First-principles data

Ce3B2O6Cl3 (P6_3/m) by r2SCAN+U -> rms displacement along one axis at 0 K (Ce) 0.036 Å, rms displacement along one axis at 0 K (B) 0.053 Å, rms displacement along one axis at 0 K (O) 0.062 Å, rms displacement along one axis at 0 K (Cl) 0.058 Å